{"compound": "cubic BiNaSe2", "space_group": "Fd-3m", "method": "r²SCAN+rVV10", "mass per unit volume [g/cm³]": 6.15, "energy above the convex hull of competing phases [meV atom⁻¹]": -76, "energy of cohesion [eV atom⁻¹]": 3.13, "experimental value": "BiNaSe2 (NaCl type, disordered cations, Fm-3m): density = 6.4 g/cm³ (powder, pycnometer)"}
{"compound": "tetragonal CaPt2Sb2Ti", "space_group": "I-42d", "system": "temperature: 300", "method": "Boltzmann equation in PET-MAD, on a structure that the potential relaxed and DFT didn't", "mean phonon thermal conductivity κ_ph at 300 K from the Peierls-Boltzmann equation with a learned interatomic potential [W/mK]": 3.24, "κ_L along the highest-κ_L direction (BTE, MLIP, 300 K) [W/mK]": 3.24, "smallest principal value of the MLIP-based BTE lattice thermal conductivity tensor at 300 K [W/mK]": 3.23, "ratio of κ_L along the most conductive direction to that along the least conductive at 300 K (Boltzmann transport, ML interatomic potential)": 1.00, "Tr(κ_L)/3 of the isotope-pure crystal at 300 K from the phonon Boltzmann equation with an ML interatomic potential [W/mK]": 3.28, "mean frequency-normalised phonon linewidth at 300 K from MLIP-based Boltzmann transport [%]": 1.00}